{"formula": "ruthenium interstitial in amorphous MgAl2O4", "case": "q = +4, ensemble mean over amorphous models, lowest-energy site in each", "xc": "r2SCAN", "remark": "this method missed its lab check; a learned potential made the glass", "dNN of Ru [Å]": 1.96}
{"formula": "subsurface interstitial H under the Si-terminated MnP-type RhSi(011) surface", "case": "axes b < a < c, the most weakly bound atom of an adsorbed layer of 10.1 H atoms/nm² (8 per cell), with the others left on the surface, most stable site up to 2.15 Å deep", "xc": "rev-vdW-DF2", "perpendicular height of hydrogen measured from the outermost atoms of the clean surface [Å]": -1.51, "nearest-neighbor H–Rh distance [Å]": 1.73, "shortest distance from this hydrogen atom to another hydrogen atom of the layer [Å]": 3.61, "q_Bader(H) [e]": -0.08}
{"formula": "transition state of the gas-phase oxidative addition Cu(acac) + SiH2Cl2 → CuH(SiHCl2)(acac)", "case": "triplet path; acac: acetylacetonate", "xc": "ωB97X-D3(BJ)", "modulus of the imaginary frequency ω‡ [cm⁻¹]": 39, "net charge of the first reactant fragment from Hirshfeld population analysis [e]": 0.41, "spin density summed over the first reactant's atoms": 1.32}
{"formula": "amorphous GaZnO_x (Ga/Zn = 1/2)", "case": "Zn atom (bonded to 5 O; to 4 O without the defect; 2.45 Å from the defect) at interstitial H (charge -1; as a hydroxyl; nearest metals Zn at 2.4 Å, Zn at 2.4 Å, Zn at 2.7 Å, Zn at 2.9 Å and Ga at 3.3 Å)", "xc": "r2SCAN", "remark": "not checked against measurements; a learned potential made the glass; metals trap two of the electrons, and in HSE06 such forms are almost never as stable as charge +1; includes a lasting rearrangement of the glass; without the cell's charged background, about 0.2 eV higher per unit of positive charge; with the core hole its sign may differ", "ΔEB(Zn 1s, initial state) with respect to the pristine-film Zn average [eV]": -0.06, "Zn 1s binding energy shift in the initial-state approximation, relative to the same atom without the defect [eV]": -0.35}
{"formula": "sapphire (Al2O3)", "case": "Ca_Al center, charge +1, spin 1, about C1 symmetry, nucleus: O with 4 Al at 1.87 to 2.16 Å and 1 O at 2.14 Å, with the most spin, mean of 2 alike", "xc": "HSE06", "¹⁷O isotropic hyperfine coupling constant [MHz]": -29.4, "¹⁷O dipolar hyperfine coupling T (A∥ = a_iso + 2T) [MHz]": -38.4, "e²qQ/h for ¹⁷O [MHz]": -8.06, "ηQ": 0.42, "spin density integrated over the atom's Voronoi cell [electrons]": 0.465, "PAW-sphere s spin population of the atom [electrons]": 0.011}
{"formula": "Pd on Ta's site in amorphous Ir45Ta55", "case": "mean over sites", "xc": "RPBE on r²SCAN geometries", "remark": "not checked against measurements; a learned potential made the glass; only 1 site gave a value; sites were chosen for an easy hop of the host's atom", "binding energy of the solute–V_Ta pair at neighbouring sites (positive = bound) [eV]": -0.32, "jump barrier into an adjacent tantalum vacancy [eV]": 0.31}
{"formula": "pristine (010) facet of β-phase Ga2O3", "case": "Cl atom (in Cl3Zr; bonded to Zr, and to Ga of the surface; one of 2 alike) of reacted ZrCl4 (split into Cl3Zr (on Ga and O) and Cl (on Ga)), θ = 0.73 nm⁻²", "xc": "HSE06 ΔSCF on r²SCAN+rVV10 geometries", "remark": "its lab check passed, but had no case like this; the surface is metastable, as it has a lower form; other products may be lower", "BE(Cl 2p3/2) relative to E_vac of the surface prior to adsorption (single-line experimental calibration) [eV]": 204.68}
{"formula": "alpha-quartz SiO2", "sg": "P3221", "case": "vacancy of O next to a vacancy of O, net spin 1 μB at charge +1 and 0 μB at charge 0, in a metastable form at charge 0", "xc": "DD-r²SCAN", "remark": "one charge is never the lowest (negative U)", "configuration coordinate displacement ΔQ for the +1/0 transition [amu^½ Å]": 2.29, "largest shift in atomic position between the relaxed +1 and 0 charge states [Å]": 0.35}
{"formula": "ZrSiO4", "sg": "I41/amd", "case": "vacancy of O next to interstitial H, charge +1, Cs symmetry", "xc": "HSE06 at r²SCAN's lattice", "remark": "the H fills the vacancy", "H–Si bond length at the defect [Å]": 1.524}
{"formula": "amorphous multicomponent oxide with In, Ga and Zn cations in a mole ratio of 1:3:2", "case": "O atom (bonded to 1 In and 2 Ga; 2.78 Å from the defect) at an O vacancy (charge 0; the missing O was bonded to 2 In and 1 Ga; nearest metals In at 1.3 Å, In at 1.8 Å, Ga at 2.9 Å, Zn at 3.3 Å and Zn at 3.5 Å)", "xc": "r2SCAN", "remark": "not checked against measurements; a learned potential made the glass; with the core hole its sign may differ", "ΔEB(O 1s, initial state) with respect to the pristine-film O average [eV]": 0.28, "O 1s binding energy shift in the initial-state approximation, relative to the same atom without the defect [eV]": 0.28}
{"formula": "amorphous GaZnO_x (Ga/Zn = 5/1)", "case": "O atom (bonded to 2 Ga and 1 Zn; 3.05 Å from the defect) at an O vacancy (charge +2; the missing O was bonded to 2 Ga and 1 Zn; nearest metals Ga at 2.0 Å, Ga at 2.1 Å, Zn at 2.5 Å, Ga at 3.6 Å and Zn at 3.7 Å)", "xc": "HSE06 on r²SCAN geometries", "remark": "such values missed their lab check; a learned potential made the glass", "¹⁷O quadrupole coupling constant (C_Q) [MHz]": 5.65}
{"formula": "(100)-oriented 180° domain boundary in polar orthorhombic Hf0.5Zr0.5O2, space group Pca2_1", "case": "with the tetragonal pattern kept and the polar layers shifted by half a cell, cations ordered in planes that alternate along c", "xc": "r2SCAN", "remark": "not checked against measurements; the functionals may have ended in unlike forms of the wall", "EDW [mJ/m²]": 374.8}
{"formula": "zinc-blende GaSb", "sg": "F-43m", "case": "vacancy of Ga, net spin 1 μB at charge -2 and 0 μB at charge -3", "xc": "DD-r²SCAN", "remark": "depends on the cell's size", "(-2/-3) charge transition level above the VBM [eV]": 0.46, "(-2/-3) charge transition level below the CBM [eV]": 0.25}
{"formula": "amorphous Ga-Zn oxide (Ga:Zn = 1:1)", "case": "O atom (bonded to 3 Ga; 3.17 Å from the defect) at an O vacancy (charge 0; the missing O was bonded to 2 Ga and 1 Zn; nearest metals Zn at 1.4 Å, Ga at 1.7 Å, Ga at 3.0 Å, Ga at 3.1 Å and Ga at 3.4 Å)", "xc": "r2SCAN", "remark": "not checked against measurements; a learned potential made the glass; with the core hole its sign may differ", "ΔEB(O 1s, initial state) with respect to the pristine-film O average [eV]": -0.03, "O 1s binding energy shift in the initial-state approximation, relative to the same atom without the defect [eV]": -0.33}
{"formula": "amorphous HfO2 with 6.7 F per nm²", "case": "surface Hf atom (bonded to 6 O, and to Cl of the adsorbate; 3.9 Å below the adsorbate-free surface's top heavy atom) beside intact adsorbed ZrCl4, coverage 0.84 per nm²", "xc": "r²SCAN ΔSCF on r²SCAN+rVV10 geometries", "remark": "its lab check passed, but had no case like this; one small patch, and a learned potential made the glass; the surface is metastable, as it has a lower form; a bond of the surface opens; less sure for a transition metal in a compound", "ΔBE(Hf 4f7/2) vs. the substrate peak [eV]": 0.56, "Hf 4f7/2 CLS in the initial-state approximation, relative to the substrate peak [eV]": 0.63, "final-state component of the Hf 4f7/2 CLS (referenced to the substrate line) [eV]": -0.07}
{"formula": "fluorinated monoclinic ZrO2(-111), with 18.0 F per nm²", "case": "reaction Zr* + 4 F* + CO(g) → Zr vacancy + ZrF4(CO)(g) at a top Zr atom (originally bonded to 6 F; already out on the surface, 6.4 Å from its lattice site), in a rebuilt form of the surface, 1.33 nm² cell", "xc": "ωB97M-V//r²SCAN+rVV10", "remark": "not checked against measurements; the surface has many rebuilt forms, and lower ones may exist; the surface is metastable, as it has a lower form", "overall reaction energy per atom removed [eV]": 2.24}
{"formula": "gaseous Fe(OAc)3⁺", "case": "triplet, cation of: tris(acetato)iron", "xc": "PBE0-D3(BJ)//ωB97X-D3(BJ)", "electronic energy of the septet relative to the triplet [eV]": 0.30}
{"formula": "amorphous InZnO_x (In/Zn = 1/5)", "case": "Zn atom (bonded to 4 O; 2.84 Å from the defect) at interstitial H (charge -1; as a hydroxyl; nearest metals Zn at 2.3 Å, Zn at 2.5 Å, Zn at 2.5 Å, Zn at 2.5 Å and In at 2.8 Å)", "xc": "LAK on r²SCAN geometries", "remark": "such values missed their lab check; a learned potential made the glass; it may ionize in a larger cell; metals trap two of the electrons, and in HSE06 such forms are almost never as stable as charge +1; includes a lasting rearrangement of the glass", "QCC C_Q for Zn-67 [MHz]": 24.9}
{"formula": "4H-SiC", "case": "P_Si–C_Si complex, charge-state-specific ground-state geometry", "xc": "DD-r²SCAN", "remark": "not checked against measurements", "(+1/-1) charge transition level above the VBM [eV]": 3.08, "∂(ε(+1/-1) − E_VBM)/∂P [meV/GPa]": 17, "∂(E_CBM − ε(+1/-1))/∂P [meV/GPa]": -14}
{"formula": "aqueous AlCl2(H2O)-OAl(OH)2(H2O) + H2O2 reaction (Al–O cleaved, etchant O–O bond preserved, Al2O3 cluster model)", "case": "3 additional explicit waters, etchant concentration 1 mol L⁻¹, via initial coordination of the entering ligand to the metal, not the lowest route located", "xc": "ωB97M-V/C-PCM//B3LYP-D4", "remark": "this method missed its lab check; the metal has fewer neighbors than in many solids, so may react far more easily than its film; the metal may hold too few waters; ωB97M-V's barriers on metals are below measured ones; forms with a further bridge, which can be much lower, were left out", "Δ‡G at 25 °C (greatest increase from the reactants or any preceding local minimum) [kJ mol⁻¹]": 65.6}
{"formula": "oxidative addition reaction IrH(CO)3 + CH3OH → IrH2(CH3O)(CO)3 in the gas phase", "xc": "transition-state theory with Eckart tunneling on PBE0-D3(BJ)//ωB97X-D3(BJ)", "remark": "the same calculation in ωB97M-V missed its lab check on rates; may be far slower at low pressure", "log10 of the high-pressure-limit rate constant (cm³ molecule⁻¹ s⁻¹) at 100 °C": -31.9, "log10 of the high-pressure-limit rate constant (cm³ molecule⁻¹ s⁻¹) at 200 °C": -28.4, "log10 of the high-pressure-limit rate constant (cm³ molecule⁻¹ s⁻¹) at 300 °C": -26.0, "log10 of the high-pressure-limit rate constant (cm³ molecule⁻¹ s⁻¹) at 400 °C": -24.3}
{"formula": "vitreous GeSe", "case": "reaction Ge-Se + HCl → Ge-Cl + H-Se of one molecule with one Ge-Se bond, lowest value found among bonds of this type", "xc": "r²SCAN+rVV10", "remark": "this method missed its lab check on reaction energies; a learned potential made the glass", "net reaction energy E_rxn (reference: molecule in vacuum and empty glass matrix, negative values favorable) [eV]": -0.15}
{"formula": "individual Co adatom at the Ni(111) B-step with triangular microfacets", "xc": "transition-state theory on r²SCAN+rVV10 with RPBE's prefactor", "remark": "this method missed its lab check on barriers; the adatom is metastable, as it's lower once it enters or rearranges the surface; the prefactor is assumed, and may be tenfold off", "exchange rate per path for step descent at 25 °C [s⁻¹]": 1.2e+07, "exchange rate per path for step descent at 100 °C [s⁻¹]": 1.4e+08, "exchange rate per path for step descent at 250 °C [s⁻¹]": 2.3e+09, "exchange rate per path for step descent at 400 °C [s⁻¹]": 1.1e+10}
{"formula": "amorphous multicomponent oxide with In, Ga and Zn cations in a mole ratio of 1:1:2", "case": "O atom (bonded to 1 In, 1 Ga and 2 Zn; 3.03 Å from the defect) at an O vacancy (charge +2; the missing O was bonded to 4 In; nearest metals In at 2.3 Å, In at 2.4 Å, In at 2.4 Å, Zn at 2.8 Å and In at 3.3 Å)", "xc": "LAK on r²SCAN geometries", "remark": "such values missed their lab check; a learned potential made the glass; includes a lasting rearrangement of the glass", "¹⁷O quadrupole coupling constant (C_Q) [MHz]": -2.99}